First-principles data

compound, case, functional, remark, result
amorphous Hf33.33O66.67, "silver in an interstitial position (Ag_{i}), mean value for the sites sampled", HSE06, this method missed its lab check; a learned potential made the glass; only 1 of 6 sites gave a value, vertical level above valence band (charge +3 to +2) 2.46 eV; vertical level below conduction band (charge +3 to +2) 2.97 eV
amorphous O66.67Ti33.33, "nickel substitutional on titanium (Ni_{Ti}), mean value for the sites sampled", HSE06, this method missed its lab check; a learned potential made the glass, vertical level above valence band (charge -1 to -2) 2.88 eV; vertical level below conduction band (charge -1 to -2) 1.36 eV
amorphous O66.67Te33.33, "carbon in an interstitial position (C_{i}), mean value for the sites sampled", HSE06, this method missed its lab check; a learned potential made the glass; only 2 of 6 sites gave a value, vertical level above valence band (charge 0 to +1) 0.29 eV; vertical level below conduction band (charge 0 to +1) 3.61 eV
amorphous O60Sn20Zn20, "manganese substitutional on tin (Mn_{Sn}), mean value for the sites sampled", HSE06, this method missed its lab check; a learned potential made the glass, vertical level above valence band (charge -1 to 0) 0.25 eV; vertical level below conduction band (charge -1 to 0) 2.25 eV; vertical level above valence band (charge -2 to -1) 1.61 eV; vertical level below conduction band (charge -2 to -1) 0.90 eV
amorphous Al18.18O63.64Zr18.18, "chlorine in an interstitial position (Cl_{i}), mean value for the sites sampled", HSE06, this method missed its lab check; a learned potential made the glass; only 2 of 6 sites gave a value, vertical level above valence band (charge 0 to +1) -0.23 eV; vertical level below conduction band (charge 0 to +1) 5.72 eV
amorphous N0.5714Si0.4286, "carbon in an interstitial position (C_{i}), mean value for the sites sampled", HSE06, this method missed its lab check in oxides; a learned potential made the glass, vertical level above valence band (charge +2 to +1) 2.86 eV; vertical level below conduction band (charge +2 to +1) 1.37 eV; vertical level above valence band (charge +1 to 0) 2.72 eV; vertical level below conduction band (charge +1 to 0) 1.50 eV; vertical level above valence band (charge 0 to +1) 0.15 eV; vertical level below conduction band (charge 0 to +1) 4.01 eV
amorphous Nb28.57O71.43, "hydrogen in an interstitial position (H_{i}), mean value for the sites sampled", HSE06, this method missed its lab check; a learned potential made the glass; only 2 of 6 sites gave a value, vertical level above valence band (charge -1 to 0) 1.61 eV; vertical level below conduction band (charge -1 to 0) 2.78 eV
amorphous Al3O3N, "interstitial Cu, mean over sites", HSE06, this method missed its lab check in oxides; a learned potential made the glass; often inside a band, vertical level above valence band (charge +1 to +2) -0.43 eV; vertical level below conduction band (charge +1 to +2) 5.13 eV
amorphous La2Si2O7, "interstitial Ag, mean over sites", HSE06, this method missed its lab check; a learned potential made the glass; often inside a band, vertical level above valence band (charge +1 to +2) -0.43 eV; vertical level below conduction band (charge +1 to +2) 6.28 eV